{"formula": "NbAl", "sg": "No. 194", "xc": "PBEsol+DMFT", "largest long-lived d-shell local moment in the paramagnetic state [μB]": 0.089, "max. instantaneous d moment [μB]": 1.742, "quasi-particle mass in units of the bare band mass": 1.102}
{"formula": "KRhTe2", "sg": "No. 164", "xc": "PBEsol+DMFT", "largest long-lived d-shell local moment in the paramagnetic state [μB]": 0.000, "max. instantaneous d moment [μB]": 1.132}
{"formula": "Sc5Nb2O12", "sg": "C2/m", "xc": "PBEsol+DMFT", "largest long-lived d-shell local moment in the paramagnetic state [μB]": 0.026, "max. instantaneous d moment [μB]": 1.412, "quasi-particle mass in units of the bare band mass": 1.100}
{"formula": "Sr2RuCdO6", "sg": "No. 12", "xc": "PBEsol+DMFT", "largest long-lived d-shell local moment in the paramagnetic state [μB]": 1.453, "max. instantaneous d moment [μB]": 2.105, "quasi-particle mass in units of the bare band mass": 2.244}
{"formula": "CoPdNi2N", "sg": "No. 123", "xc": "PBEsol+DMFT", "largest long-lived d-shell local moment in the paramagnetic state [μB]": 1.276, "max. instantaneous d moment [μB]": 1.736, "quasi-particle mass in units of the bare band mass": 3.454}
{"formula": "Ti3Cu", "sg": "No. 225", "case": "with the lattice vectors of Ti3Ir", "xc": "PBEsol+DMFT", "largest long-lived d-shell local moment in the paramagnetic state [μB]": 0.757, "max. instantaneous d moment [μB]": 1.827, "quasi-particle mass in units of the bare band mass": 1.471}
{"formula": "NiC2N2SeS", "sg": "No. 8", "xc": "PBEsol+DMFT", "largest long-lived d-shell local moment in the paramagnetic state [μB]": 1.751, "max. instantaneous d moment [μB]": 1.836}
{"formula": "MgRu2Al3", "sg": "P4/mmm", "xc": "PBEsol+DMFT", "largest long-lived d-shell local moment in the paramagnetic state [μB]": 0.033, "max. instantaneous d moment [μB]": 1.365, "quasi-particle mass in units of the bare band mass": 1.078}
{"formula": "MoMn2Al", "sg": "Fm-3m", "xc": "PBEsol+DMFT", "largest long-lived d-shell local moment in the paramagnetic state [μB]": 1.343, "max. instantaneous d moment [μB]": 2.436, "quasi-particle mass in units of the bare band mass": 2.580}
{"formula": "Ba2Sr2CuPdO4Se2", "sg": "I-4m2", "xc": "PBEsol+DMFT", "largest long-lived d-shell local moment in the paramagnetic state [μB]": 0.802, "max. instantaneous d moment [μB]": 0.934}
{"formula": "1T-PdSe2", "sg": "No. 164", "case": "at p = 2 GPa", "xc": "PBEsol+DMFT", "largest long-lived d-shell local moment in the paramagnetic state [μB]": 0.035, "max. instantaneous d moment [μB]": 0.946, "quasi-particle mass in units of the bare band mass": 1.032}
{"formula": "Ru2Co2Ni", "sg": "No. 10", "case": "-3% (001) biaxial strain", "xc": "PBEsol+DMFT", "largest long-lived d-shell local moment in the paramagnetic state [μB]": 1.005, "max. instantaneous d moment [μB]": 1.680, "quasi-particle mass in units of the bare band mass": 2.144}
{"formula": "CuSeO3", "sg": "No. 2", "case": "at p = 6 GPa", "xc": "PBEsol+DMFT", "remark": "not the ground state", "largest long-lived d-shell local moment in the paramagnetic state [μB]": 0.918, "max. instantaneous d moment [μB]": 0.969}
{"formula": "Ni4Sn5Ge3", "sg": "P-43m", "case": "+2.4% uniaxial strain along [001], other dimensions held", "xc": "PBEsol+DMFT", "largest long-lived d-shell local moment in the paramagnetic state [μB]": 0.044, "max. instantaneous d moment [μB]": 0.958, "quasi-particle mass in units of the bare band mass": 1.141}
{"formula": "MgMnC2O6", "sg": "No. 148", "case": "-0.5% (10-10) biaxial strain", "xc": "PBEsol+DMFT", "largest long-lived d-shell local moment in the paramagnetic state [μB]": 4.871, "max. instantaneous d moment [μB]": 4.884}
{"formula": "ZnRuGa", "sg": "No. 47", "xc": "PBEsol+DMFT", "largest long-lived d-shell local moment in the paramagnetic state [μB]": 0.138, "max. instantaneous d moment [μB]": 1.403, "quasi-particle mass in units of the bare band mass": 1.185}
{"formula": "V3Al", "sg": "No. 123", "xc": "PBEsol+DMFT", "largest long-lived d-shell local moment in the paramagnetic state [μB]": 0.245, "max. instantaneous d moment [μB]": 1.931, "quasi-particle mass in units of the bare band mass": 1.294}
{"formula": "LaMn2Al2C", "sg": "No. 123", "xc": "PBEsol+DMFT", "remark": "doubtful: the result may owe much to the strain of another method's geometry", "largest long-lived d-shell local moment in the paramagnetic state [μB]": 1.035, "max. instantaneous d moment [μB]": 2.170, "quasi-particle mass in units of the bare band mass": 2.387}
{"formula": "NiPt3", "sg": "R-3m", "xc": "PBEsol+DMFT", "largest long-lived d-shell local moment in the paramagnetic state [μB]": 0.454, "max. instantaneous d moment [μB]": 1.072, "quasi-particle mass in units of the bare band mass": 1.720}
{"formula": "A15 Mo3Sn", "sg": "Pm-3n", "xc": "PBEsol+DMFT", "largest long-lived d-shell local moment in the paramagnetic state [μB]": 0.072, "max. instantaneous d moment [μB]": 1.768, "quasi-particle mass in units of the bare band mass": 1.120}
{"formula": "YCo2P2", "sg": "No. 139", "case": "-0.8% (100) biaxial strain", "xc": "PBEsol+DMFT", "largest long-lived d-shell local moment in the paramagnetic state [μB]": 0.359, "max. instantaneous d moment [μB]": 1.378, "quasi-particle mass in units of the bare band mass": 1.664}
{"formula": "FeCo4", "sg": "No. 166", "case": "with the lattice vectors of IrCo4", "xc": "PBEsol+DMFT", "largest long-lived d-shell local moment in the paramagnetic state [μB]": 2.121, "max. instantaneous d moment [μB]": 2.558}
{"formula": "Mg3NiO4", "sg": "No. 221", "xc": "PBEsol+DMFT", "largest long-lived d-shell local moment in the paramagnetic state [μB]": 1.874, "max. instantaneous d moment [μB]": 1.906}
{"formula": "TiFeCo3Au", "sg": "R3m", "xc": "PBEsol+DMFT", "largest long-lived d-shell local moment in the paramagnetic state [μB]": 2.029, "max. instantaneous d moment [μB]": 2.450}
{"formula": "Y2CoAl3", "sg": "No. 8", "xc": "PBEsol+DMFT", "largest long-lived d-shell local moment in the paramagnetic state [μB]": 0.264, "max. instantaneous d moment [μB]": 1.446, "quasi-particle mass in units of the bare band mass": 1.181}
{"formula": "ZnTiO3", "sg": "No. 2", "case": "+1% (001) biaxial strain", "xc": "PBEsol+DMFT", "largest long-lived d-shell local moment in the paramagnetic state [μB]": 0.000, "max. instantaneous d moment [μB]": 1.192}
{"formula": "VCo3Al2", "sg": "No. 123", "case": "under uniaxial strain of +2.4% in the [001] direction", "xc": "PBEsol+DMFT", "largest long-lived d-shell local moment in the paramagnetic state [μB]": 0.425, "max. instantaneous d moment [μB]": 1.890, "quasi-particle mass in units of the bare band mass": 1.602}
{"formula": "SrCaFe4Ge4", "sg": "Cmmm", "xc": "PBEsol+DMFT", "largest long-lived d-shell local moment in the paramagnetic state [μB]": 1.441, "max. instantaneous d moment [μB]": 2.178, "quasi-particle mass in units of the bare band mass": 3.174}
{"formula": "Mn2P", "sg": "No. 140", "case": "sheared by +2.4% between the [001] and [110] axes", "xc": "PBEsol+DMFT", "largest long-lived d-shell local moment in the paramagnetic state [μB]": 0.760, "max. instantaneous d moment [μB]": 2.081, "quasi-particle mass in units of the bare band mass": 1.880}
{"formula": "TiAg2", "sg": "No. 139", "xc": "PBEsol+DMFT", "largest long-lived d-shell local moment in the paramagnetic state [μB]": 0.612, "max. instantaneous d moment [μB]": 1.777, "quasi-particle mass in units of the bare band mass": 1.714}
{"formula": "NaNbO2", "sg": "R3m", "xc": "PBEsol+DMFT", "largest long-lived d-shell local moment in the paramagnetic state [μB]": 0.048, "max. instantaneous d moment [μB]": 1.509}
{"formula": "Nb2Co3Ni3", "sg": "No. 21", "xc": "PBEsol+DMFT", "largest long-lived d-shell local moment in the paramagnetic state [μB]": 0.532, "max. instantaneous d moment [μB]": 1.740, "quasi-particle mass in units of the bare band mass": 1.690}